compound	symmetry	method	perceptual lightness L*	a* value	yellowness (b*)	chroma in the CIE L*a*b* colour space
NbPd6Pt2	C2/m	r2SCAN	84	0.00	0.00	0.00
SrIn4Sn	P6/mmm	r2SCAN	93	0.00	3	3
Au5Al4	Immm	r2SCAN	87	0.00	2	2
CaSc2Pd2	P4/mbm	r2SCAN	73	3	8	9